According to optB86b-vdW, ScHfRhCo (110) [F-43m] (4.5 Å thick film) has a magnetic moment of 0.00 Bohr magnetons per atom.

At the DFT-r2SCAN level, the (100) surface of WCo2Ni [I-4m2] (7.1 Å film) shows a magnetic moment of 0.64 Bohr magnetons per atom.

At the r2SCAN+rVV10 level, Fe3Pt6MnNi2 [C2/m] (remark: not the ground state) shows a magnetic moment of 1.55 Bohr magnetons per atom.

At the HSEsol level, MnCo<sub>10</sub>Ni [Pmm2] (remark: doubtful: the result may owe much to the strain of another method's geometry) shows a magnetic moment of 1.85 Bohr magnetons per atom.

According to DFT (LDA), ScTiCo<sub>2</sub> [Fm-3m] has a magnetic moment of 0.00 Bohr magnetons per atom.

According to HSE06+D3(BJ), a sheet of NpSeO5 [P21/m] (1 layer) has a magnetic moment of 0.14 Bohr magnetons per atom.

At the DFT-r2SCAN level, D022 VAl<sub>3</sub> (100) (3.7 Å thick film) shows a magnetic moment of 0.46 Bohr magnetons per atom.

At the DFT-PBEsol level, a (001) thin film of CmAs (roughly 12 Å in thickness, erbium in place of the outermost curium) shows a magnetic moment of 2.38 Bohr magnetons per atom.

At the r2SCAN+D3(BJ)-ATM level, the (001) surface of VIr2 [I41/amd] (5.8 Å film) shows a magnetic moment of 0.33 Bohr magnetons per atom.

According to DFT-r2SCAN, PuCl<sub>3</sub> [P6<sub>3</sub>/m] has a magnetic moment of 1.25 Bohr magnetons per atom.

At the DFT-r2SCAN level, MnNiCu<sub>2</sub> (100) [I-4m2] (3.6 Å thick film) shows a magnetic moment of 1.24 Bohr magnetons per atom.

At the EV93 level, CsYMnBr<sub>6</sub> (11-20) [P312] (3.5 Å thick film) shows a magnetic moment of 0.56 Bohr magnetons per atom.

At the DFT-PBEsol level, Pd<sub>3</sub>Ni<sub>7</sub> (100) [C2/m] (12.7 Å thick film) shows a magnetic moment of 0.61 Bohr magnetons per atom.

According to DFT-PBEsol, Mn<sub>2</sub>FeGa (110) [Fm-3m] (4.1 Å thick film) has a magnetic moment of 2.13 Bohr magnetons per atom.

According to DFT-r2SCAN, Fe<sub>4</sub>PdNi<sub>7</sub> (001) [P-1] (6.1 Å thick film) has a magnetic moment of 1.50 Bohr magnetons per atom.

At the rMS-RPBEl level, ordered PuSe<sub>0.5</sub>S<sub>0.5</sub> [P4/mmm] shows a magnetic moment of 2.91 Bohr magnetons per atom.

According to DFT-r2SCAN, Fe<sub>5</sub>Ga [C2/m] has a magnetic moment of 2.09 Bohr magnetons per atom.

According to DFT-r2SCAN, a (0001) thin film of CoCu<sub>4</sub> (approximately 10 Å thick, {111} in cubic notation, with iron replacing the outermost copper) has a magnetic moment of 1.52 Bohr magnetons per atom.

At the DFT (LDA) level, Fe<sub>3</sub>Ni<sub>2</sub> [Pmna] shows a magnetic moment of 1.67 Bohr magnetons per atom. Measurements on Fe0.6Ni0.4 (alloy, Fm-3m) find a saturation moment per atom of 1.82 μB.

According to AM05, CoPt<sub>2</sub>Pd<sub>2</sub> (110) [I4/mmm] (3.8 Å thick film) has a magnetic moment of 0.66 Bohr magnetons per atom.

At the DFT-HSE06 level, a (0001) film of Fe2Co3 (about 10 Å thick ({111} on the underlying cubic axes), with Ru for the outermost Fe) shows a magnetic moment of 1.14 Bohr magnetons per atom.

According to r2SCAN+SOC, UAs [Fm-3m] has a magnetic moment of 1.14 Bohr magnetons per atom.

At the DFT (LDA) level, RuCoAl [Cmcm] shows a magnetic moment of 0.55 Bohr magnetons per atom.

According to DFT-PBEsol, CaVAs<sub>2</sub>O<sub>8</sub> (100) [C2/m] (12.0 Å thick film) has a magnetic moment of 0.03 Bohr magnetons per atom.

According to DFT-PBEsol, the (010) surface of Pt3Ni2Al [Cmmm] (17.4 Å film) has a magnetic moment of 0.23 Bohr magnetons per atom.

According to HISS, Pt5Ni [P-62m] has a magnetic moment of 0.61 Bohr magnetons per atom.

At the DFT-r2SCAN level, SmTl<sub>3</sub> [Pm-3m] shows a magnetic moment of 1.51 Bohr magnetons per atom.

According to DFT-PBEsol, a (101)-oriented ThCr2Si2-type Co₂NdP₂ surface (3.5 Å thick) (remark: doubtful: the cells may be in different spin or electronic states, so their differences needn't come from the stated change) has a magnetic moment of 0.43 Bohr magnetons per atom.

At the DFT (LDA) level, Os<sub>2</sub>AlInO<sub>8</sub> [P-1] shows a magnetic moment of 0.06 Bohr magnetons per atom.

According to DFT-PBEsol, Co3Ni3Cu10 [Cmmm] has a magnetic moment of 0.35 Bohr magnetons per atom.

At the DFT-r2SCAN level, Nb<sub>2</sub>Fe [I4/mmm] shows a magnetic moment of 0.28 Bohr magnetons per atom.

According to DFT (LDA), a (101) thin film of Fe<sub>2</sub>Co<sub>2</sub>Pd (roughly 11 angstroms thick, using the ordered phase's crystallographic axes, outermost cobalt atoms replaced by iridium) has a magnetic moment of 1.69 Bohr magnetons per atom.